First-principles data

When In3AuRh2Y3 (space group P-62m) is calculated with r²SCAN, the energy of formation is -0.8 eV per atom. When MgSrCs2Br6 (space group Fm-3m) is calculated with vdW-DF2 (remark: doubtful: it includes the strain energy of another functional's geometry), the energy of formation is -2.3 eV per atom. When TbAl2Si2 (space group P-3m1) is calculated with GGA-PBEsol, the energy of formation is -0.4 eV per atom. When Co3RhIrRu2 (space group Pm) is calculated with PET-OMat-S (machine-learned potential), the energy of formation is 0.1 eV per atom. We ran MS-PBEl on WNb2Si2 (space group P4/mbm) (remark: doubtful: it includes the strain energy of another functional's geometry) and found that its energy of formation is -0.5 eV per atom. We ran MACE-MPA-0 (machine-learned potential) on Zr5RuCo4 (space group P4/mmm) and found that its energy of formation is -0.4 eV per atom. When Pd2Ba2SeS3 (space group Pm) is calculated with PET-OMat-S+D3(BJ) (machine-learned potential), the energy of formation is -1.3 eV per atom. When InPdPtZr (space group F-43m) is calculated with GGA-PBEsol, the energy of formation is -0.8 eV per atom. We ran rVV10 on a 2D slab of TaZr2Se5Te (space group Cm) (1 ML) and found that its energy of formation is -0.9 eV per atom. When Sr4Si3GeF4 (space group Pm) is calculated with PET-MAD-S 1.6+D3(BJ) (machine-learned potential), the energy of formation is -2.4 eV per atom. When Lu2MgGe2 (space group P4/mbm) is calculated with PET-OMAD-S (machine-learned potential), the energy of formation is -0.7 eV per atom. We ran DFT-LDA on AlGa2PAs2 (space group Imm2) (remark: doubtful: it includes the strain energy of another functional's geometry) and found that its energy of formation is -0.4 eV per atom. We ran MACE-MPA-0 (machine-learned potential) on AgCu3Ni4Co4Al4 (space group Immm) and found that its energy of formation is -0.2 eV per atom. When Sc4ZrTaCo6 (space group I4/mmm) is calculated with GGA-PBEsol, the energy of formation is -0.3 eV per atom. We ran HSE on La2Sr3BaO6 (space group C2) (remark: doubtful: it includes the strain energy of another functional's geometry) and found that its energy of formation is -2.8 eV per atom. We ran GGA-PBEsol on PbRb2Ge2Se4 (space group C2/m) and found that its energy of formation is -0.6 eV per atom.